## rhombohedral CdSc₄Sb₄Se (R3m)
r²SCAN results
remark: doubtful
harmonic average of the effective mass of holes over crystal directions: 1.652 m_e

## RbMg2Zn2Bi3 (R-3m)
PET-MAD-S 1.6 (machine-learned potential) results
bulk modulus B: 28 GPa

## LiNbO3-type ZnTiO3 (R3c), +3.6% uniaxial strain along [0001]
GGA-PBEsol results
V/N: 10.4 A^3/atom

## hexagonal SbSeI (P6₃mc)
GW (G₀W₀@PBE) results
calculated minimum direct band gap: 1.669 eV